CaAl2S4 (space group R-3m), +4.5% shear strain between [1-100] and [0001] | PBEsol+D3(BJ) (remark: without LO-TO splitting) | highest phonon wavenumber at q = 0 (without LO–TO splitting): 595 cm-1
LiTiPdAl (space group F-43m) | vdW-DF-cx (remark: without LO-TO splitting) | highest phonon wavenumber at q = 0 (without LO–TO splitting): 454 cm-1
LaNiIn2Si (space group Imm2), on the lattice of LaPdIn2Si | MACE-MPA-0 (machine-learned potential) (remark: without LO-TO splitting) | highest phonon wavenumber at q = 0 (without LO–TO splitting): 279 cm-1
Y5SbP4 (space group Immm) | DFT-PBEsol (remark: without LO-TO splitting) | highest phonon wavenumber at q = 0 (without LO–TO splitting): 302 cm-1
LiPdIn2 (space group Fm-3m) | PET-OMAD-S (machine-learned potential) (remark: without LO-TO splitting) | highest phonon wavenumber at q = 0 (without LO–TO splitting): 309 cm-1
Cu2CrS4 (space group P-42m), +2% biaxial strain in the (001) plane, other dimensions held | r²SCAN+rVV10 (remark: without LO-TO splitting) | highest phonon wavenumber at q = 0 (without LO–TO splitting): 474 cm-1
NaICl (space group P1) | DFT-PBEsol (remark: without LO-TO splitting) | highest phonon wavenumber at q = 0 (without LO–TO splitting): 279 cm-1
TiRu3Al2 (space group Cmmm) | hybrid DFT (HSE06) (remark: without LO-TO splitting) | highest phonon wavenumber at q = 0 (without LO–TO splitting): 349 cm-1